Computed values

Experimentally, bulk SrTa2O6 (orthorhombic, Pnma) has a band gap of 4.4 eV. When the (11-20) surface of SrTa2O6 in P-31m (10.6 Å film) is calculated with LDA, the calculated band gap is 4.17 eV.
When Co3UScGe in P63mc, #186 is calculated with PBEsol+SOC, the density of states within about 0.4 eV of the Fermi level is 1.178 states/eV per atom and the energy of mixing from U2Co3Ge and Sc2Co3Ge in the P63/mmc structure is 45.09 meV/atom.